{"compound": "LiTlPuSe₃", "space_group": "Cmcm", "method": "r2SCAN+rVV10", "Bader volume averaged over Li sites [Å^3]": 3.5, "Bader volume averaged over Tl sites [Å^3]": 30.6, "Bader volume averaged over Pu sites [Å^3]": 20.1, "Bader volume averaged over Se sites [Å^3]": 34.5}
{"compound": "C₂H₄CdIN₅", "space_group": "P2₁/c", "method": "r2SCAN+rVV10", "effective mass of holes in a direction inclined at 12° to [101] [m0]": 2.5, "effective mass of holes in a direction inclined at 13° to [10−1] [m0]": 8.4, "hole eff. mass (b direction) [m0]": 15}
{"compound": "HfAgIn2", "space_group": "P4/mmm", "method": "r2SCAN meta-GGA", "ω_p [eV]": 4.76, "√⟨v_F²⟩ [×10⁵ m/s]": 7.32, "ρ_0λ product [×10⁻¹⁶ Ω m²]": 17.3, "minimum plasma frequency [eV]": 4.52, "maximum plasma energy ħω_p [eV]": 5.21, "product of bulk resistivity and mean free path (ρ_0λ) along the optimal axis [×10⁻¹⁶ Ω m²]": 14.3}
{"compound": "Pd₄Pt₄Bi", "space_group": "I4/mmm", "method": "r2SCAN meta-GGA", "4d orbital population per Pd atom (occupied states)": 9.3, "palladium 4d band centre (filled states only, Fermi level at zero) [eV]": -2.66, "5d orbital population per Pt atom (occupied states)": 9.0, "platinum 5d band centre (filled states only, Fermi level at zero) [eV]": -3.00, "6s orbital population per Bi atom (occupied states)": 1.7, "bismuth 6s band centre (filled states only, Fermi level at zero) [eV]": -11.41}
{"compound": "ZrSnS4", "space_group": "Pmn21", "method": "r2SCAN+rVV10", "hole effective mass along the c axis [m0]": 0.40, "m_h* along a [m0]": 2.9, "hole eff. mass (b direction) [m0]": 5.8}
{"compound": "RbPa(PO₄)₂", "space_group": "P-3", "method": "r2SCAN + spin-orbit coupling", "valence-band spin splitting [meV]": 0.00, "spin-splitting coefficient α_VB [eV Å]": 0.00, "conduction-electron spin splitting [meV]": 0.00, "spin-splitting strength α in the conduction band [eV Å]": 0.00}
{"compound": "CsRbCuAs", "space_group": "P2₁/m", "method": "r2SCAN+rVV10", "conduction-band effective mass along b [m0]": 0.29, "electron m* at 9° relative to the a axis [m0]": 0.45, "electron effective mass m_e* at 9° from the (001) normal [m0]": 0.57}
{"compound": "HfRhZn3", "space_group": "P21/m", "method": "r2SCAN meta-GGA", "mean net atomic charge of Hf from Bader analysis [e]": 1.65, "mean net atomic charge of Rh from Bader analysis [e]": -1.15, "mean net atomic charge of Zn from Bader analysis [e]": -0.17}
{"compound": "SrAg₃Zn₂", "space_group": "Cmcm", "method": "r2SCAN meta-GGA", "mean net atomic charge of Sr from Bader analysis [e]": 1.41, "mean net atomic charge of Ag from Bader analysis [e]": -0.50, "mean net atomic charge of Zn from Bader analysis [e]": 0.05}
{"compound": "Hf₂CrAl", "space_group": "P4/mmm", "method": "r2SCAN meta-GGA", "Cr spin moment magnitude (with SOC) [μB]": 1.14, "net spin magnetic moment including spin–orbit interaction [μB per formula unit]": 0.72}
{"compound": "hureaulite-type Co₅(HPO₄)₂(PO₄)₂·4H₂O", "method": "r2SCAN+U", "Bader volume averaged over Co sites [Å^3]": 9.6, "Bader volume averaged over H sites [Å^3]": 1.4, "Bader volume averaged over P sites [Å^3]": 2.8, "Bader volume averaged over O sites [Å^3]": 14.1}
{"compound": "TaCoRhCu", "space_group": "Pmmm", "method": "r2SCAN meta-GGA", "magnitude of e²qQ/h at the Cu site [MHz]": 12.7, "highest-frequency Cu NQR line [MHz]": 7.05}
{"compound": "Sc₂RuPt", "space_group": "P4/mmm", "method": "r2SCAN meta-GGA", "ω_p [eV]": 4.35, "√⟨v_F²⟩ [×10⁵ m/s]": 7.04, "ρ_0λ product [×10⁻¹⁶ Ω m²]": 20.2, "minimum plasma frequency [eV]": 3.94, "maximum plasma energy ħω_p [eV]": 5.06, "product of bulk resistivity and mean free path (ρ_0λ) along the optimal axis [×10⁻¹⁶ Ω m²]": 16.1}
{"compound": "Ni2V2O7", "space_group": "P21/c", "method": "r2SCAN+U", "electron effective mass m_e* at 4° from the (001) normal [m0]": 4.1, "conduction-band effective mass along b [m0]": 11, "electron m* at 4° relative to the a axis [m0]": 16}
{"compound": "C₂H₄N₁₂", "space_group": "P2₁/c", "method": "r2SCAN+rVV10", "conduction-band effective mass along b [m0]": 9.1, "electron effective mass m_e* at 21° from the (001) normal [m0]": 13}
{"compound": "Fe₃AsN", "space_group": "I4/mcm", "method": "r2SCAN meta-GGA", "3d orbital population per Fe atom (occupied states)": 6.6, "iron 3d band centre (filled states only, Fermi level at zero) [eV]": -3.13, "4s orbital population per As atom (occupied states)": 1.7, "arsenic 4s band centre (filled states only, Fermi level at zero) [eV]": -12.20, "4p orbital population per As atom (occupied states)": 4.0, "arsenic 4p band centre (filled states only, Fermi level at zero) [eV]": -4.54}